gas-phase dissociative electron attachment e⁻ + Co(CO)2(NO)(CNMe) → Co(CO)2(CNMe) + NO⁻, CNMe: methyl isocyanide by ωB97M-V//ωB97X-D3(BJ) (remark: not checked against measurements; spin-contaminated) -> thermochemical threshold energy at 0 K 1.53 eV
tetragonal tungsten silicide (WSi2) (space group I4/mmm), C11b structure, (110)[1-11] shear superimposed on a constant hydrostatic tensile stress of 2 GPa, other stress components relaxed, stress and strain relative to the hydrostatic state by DFT (PBEsol) -> true shear stress (at 1.4% shear strain) 2.69 GPa, true shear stress (at 3.5% shear strain) 6.65 GPa, true shear stress (at 7% shear strain) 12.8 GPa, true shear stress (at 10.5% shear strain) 18.0 GPa, true shear stress (at 14% shear strain) 22.2 GPa, true shear stress (at 17.5% shear strain) 25.4 GPa
S substituting for Al at the metastable form of the coincidence interface of Al3Sc(111) with N-terminated wurtzite AlN(000-1), solute replacing Al, d = 3.3 Å from the interface plane, solute density 1/1.16 nm⁻², coincidence cell 4:13, twist 13.9°, ε(AlN) = 3.2%, 3.2% by r2SCAN meta-GGA (remark: not checked against measurements; an idealized interface, with no sites tried inside the AlN; the clean interface may be only metastable; the solute relaxes over 1 Å off that site) -> segregation energy from a substitutional site in bulk Al3Sc (negative if bound) -1.67 eV
wurtzite GaN alloyed with B at 16.7% of the cation sites, fully relaxed, single Ga40B8N48 SQS, single domain by r2SCAN meta-GGA (remark: not checked against measurements; functionals disagree widely) -> piezoelectric constant e33 0.03 C/m²
isolated B⁰–In⁰ atom pair, lowest electronic state found, relative to the separated-atom limit by scalar-relativistic ωB97M-V (remark: not checked against measurements) -> interaction energy (0.125 Å apart) 11138.5 eV, interaction energy (0.15 Å apart) 8113.8 eV, interaction energy (0.2 Å apart) 4795.4 eV, interaction energy (0.25 Å apart) 3025.6 eV, interaction energy (0.3 Å apart) 1988.2 eV, interaction energy (0.35 Å apart) 1361.6 eV
amorphous Ga-Zn mixed oxide with a molar Ga-to-Zn ratio of 1:2, O atom (neighbours Ga at 1.83 Å (which has 4 O), Zn at 1.87 Å (3 O), Zn at 1.97 Å (4 O); 2.94 Å from the defect) at an O vacancy (charge +1; the missing O was bonded to 1 Ga and 2 Zn; nearest metals Zn at 1.6 Å, Ga at 1.8 Å, Zn at 2.4 Å, Ga at 3.2 Å and Zn at 3.4 Å) by LAK on r2SCAN geometries (remark: not checked against measurements; a learned potential made the glass; this form is never the stable one in HSE06) -> isotropic ¹⁷O hyperfine coupling -29.5 MHz, principal ¹⁷O hyperfine value (smallest in size) -15.3 MHz, principal ¹⁷O hyperfine value (middle in size) -15.7 MHz, principal ¹⁷O hyperfine value (largest in size) -57.4 MHz
gas-phase dissociation InMe(NH2) → In(NH2) + CH3 by B2GP-PLYP-D3(BJ)//ωB97X-D3(BJ) (remark: not checked against measurements) -> bond dissociation energy at 0 K 0.69 eV
pristine Ru(0001), surface Ru atom (bonded to H and 9 Ru, and to C of the adsorbate; level with the adsorbate-free surface's top heavy atom; one of 3 alike) beside intact adsorbed (benzene)(1,3-cyclohexadiene)ruthenium, surface concentration Γ = 0.99 nm⁻² by RPBE ΔSCF on r2SCAN+rVV10 geometries (remark: its lab check passed, but had no case like this; partly dissociated, with a bond stretched by over 18%; at best metastable, as a reacted form is lower) -> core-level Ru 3d5/2 binding energy (from the Fermi level, calibrated to one measured line) 279.73 eV, core-level Ru 3d5/2 binding-energy shift (relative to the substrate's own line) -0.27 eV
F in place of one Si atom 2.5 Å below the Si-terminated tetragonal MoSi2(112) surface by rev-vdW-DF2 (remark: this method missed its lab check on pure metals) -> substitution energy (F taken from gaseous HF minus ½ H2, Si returned to solid Si) 3.08 eV, segregation energy (from the like site 4.4 Å deep, negative if this site is favored) -0.27 eV
the reaction IrF* + H* → Ir* + HF* on Ir(111) by optB88-vdW//rev-vdW-DF2 (remark: the same calculation in rev-vdW-DF2 missed its lab check; the saddle is only one stage's, and another may be higher; DFT didn't follow the whole path) -> activation barrier from the separately adsorbed reactants 1.50 eV
amorphous In-Ga-Zn oxide (In:Ga:Zn = 2:3:1), In atom (bonded to 5 O; 3.35 Å from the defect) at an O vacancy (charge 0; the missing O was bonded to 1 In, 1 Ga and 1 Zn; nearest metals Ga at 1.4 Å, Zn at 2.0 Å, In at 2.0 Å, In at 3.3 Å and Zn at 3.4 Å) by HSE06 on r2SCAN geometries (remark: such values missed their lab check, which had only other elements; a learned potential made the glass) -> quadrupole coupling C_Q of ¹¹⁵In -210 MHz
metal-insulator-metal stack of monoclinic (010) ZrO2 with (001) TiN electrodes and an additional oxygen dose of 5.5 × 10¹⁴ atoms/cm², N vacancy (in the electrode's outer plane; nearest its centre are O at 0.1 Å, Ti at 2.1 Å and Ti at 2.1 Å) in a stack by PBEsol on r2SCAN geometries (remark: atoms' shifts narrowly missed their lab check; one small model of the interface; includes a wider rearrangement of the stack; atoms move off their sites) -> initial-state N 1s binding-energy shift caused by the defect (one atom 2.8 Å from the defect's centre) 0.03 eV, initial-state O 1s binding-energy shift caused by the defect (one atom 2.9 Å from the defect's centre) -0.10 eV, initial-state N 1s binding-energy shift caused by the defect (mean over 2 atoms 2.9 Å from the defect's centre, the lower in value of 2 sorts there) 0.03 eV, initial-state N 1s binding-energy shift caused by the defect (one atom 2.9 Å from the defect's centre, the higher in value of 2 sorts there) 0.17 eV, initial-state N 1s binding-energy shift caused by the defect (one atom 3.0 Å from the defect's centre, the lower in value of 2 sorts there) 0.00 eV, initial-state N 1s binding-energy shift caused by the defect (one atom 3.0 Å from the defect's centre, the higher in value of 2 sorts there) 0.06 eV
metathesis reaction RhCl(CO)2 + SiH2Cl2 → RhH(CO)2 + SiHCl3 in the gas phase by transition-state theory with Eckart tunneling on PBE0-D3(BJ)//ωB97X-D3(BJ) (remark: not checked against measurements; overstated, as the saddle lies below the reactants) -> log10 of the rate constant in cm³ molecule⁻¹ s⁻¹ (100 °C, high-pressure limit) -9.6, log10 of the rate constant in cm³ molecule⁻¹ s⁻¹ (200 °C, high-pressure limit) -10.0, log10 of the rate constant in cm³ molecule⁻¹ s⁻¹ (300 °C, high-pressure limit) -10.7, log10 of the rate constant in cm³ molecule⁻¹ s⁻¹ (400 °C, high-pressure limit) -11.3
4H-CSi (space group P63mc), O interstitial defect, 4H structure, charge state -2, electron-phonon scattering not included, defect density 1e20 cm^-3 by r2SCAN + T-matrix and Boltzmann transport (remark: this method missed its lab check on dopants that give free carriers; the defect's scattering is probably a little low) -> mean phonon-defect scattering rate (2 THz) 0.21 ns⁻¹, mean phonon-defect scattering rate (3 THz) 1.1 ns⁻¹, mean phonon-defect scattering rate (4 THz) 3.3 ns⁻¹, mean phonon-defect scattering rate (6 THz) 18 ns⁻¹, mean phonon-defect scattering rate (8 THz) 80 ns⁻¹, mean phonon-defect scattering rate (12 THz) 66 ns⁻¹
isolated C⁰–Na⁰ atom pair, lowest electronic state found, head-on collision, vs. center-of-mass energy by scalar-relativistic MP2 (remark: not checked against measurements) -> distance of closest approach (at 1000 eV) 0.2581 Å, distance of closest approach (at 3000 eV) 0.1402 Å
gas-phase ion-pair formation e⁻ + 1,3-C4H6 → CH2CHCCH2⁺ + H⁻ + e⁻, parent molecule: 1,3-butadiene by CCSD(T)//ωB97X-D3(BJ) (remark: not checked against measurements) -> thermochemical threshold energy at 0 K 11.12 eV